According to PBEsol, GaAlAsBi (Pmc2$_1$) has a bulk elastic modulus of 53 GPa.
At the TASK level, FeCaOS (P2$_1$) (+2.4% isotropic strain within the (100) plane) shows a total magnetic moment per atom of 0.00 μB per atom.
According to PBEsol, ordered CuHgInTe$_{0.5}$S$_{2.5}$ (P1) has an E$_f$ of -0.36 eV/atom.
According to MACE-MPA-0 (machine-learned potential), niobium tin sulfide (NbSn$_3$S$_8$) (P$\bar{3}$m1) (remark: doubtful: it includes the strain energy of another functional's geometry) has a mixing enthalpy with respect to P$\bar{3}$m1 SnS$_2$ and P$\bar{3}$m1 NbS$_2$ of 30.12 meV per atom.